{"formula": "low-cristobalite SiO₂(101) (single-silanol coverage: 4.9 nm⁻²)", "case": "band of the antisymmetric C-H stretch of CH3 bonded to Si (4 modes per cell) at the reacting site after the step O-H* + SiMe3(NC4H8) → O-SiMe2(NC4H8)* + CH4, 1.6 nm² surface cell", "xc": "r2SCAN+rVV10", "remark": "not checked against measurements; the product may have lower forms", "integrated IR absorption intensity per cell, polarised along the surface normal [km/mol]": 8.6}